{"compound": "non-crystalline SiO2 with 4.1 surface OH groups per square nanometer", "system": "(cyclopentadienyl)tris(dimethylamido)hafnium adsorbed on a full inhibitor layer of (dimethylamino)trimethylsilane (bound by SiMe3(NMe2) + H* → SiC3H9* + C2H7N; 2.8 per nm²), 1.45 nm² cell", "method": "r2SCAN+rVV10", "remark": "one patch of a glass that a learned potential made; the slab has a lower form", "smallest adsorbate–inhibitor H–H separation [Å]": 2.02, "Δz of the precursor's Hf from the undisturbed layer's top heavy atom, positive above it [Å]": 2.1, "Bader charge of the adsorbate [e]": 0.01}